Crystal & Case & Method & Remark & Stable defect charge at EF − EV = 0, with EV that of a-La2O3 [e] & Stable charge state at the CBM of amorphous La2O3 [e] \\
\hline
vacant O site near the boundary between non-crystalline La2O3 and non-crystalline HfO2 & d = 2.3 Å from interface 1 into a-HfO2, local coordination 3 × Hf & HISS & one site in one model; shallow levels aren't counted; a lower structure may be missing & 2 & 0.00 \\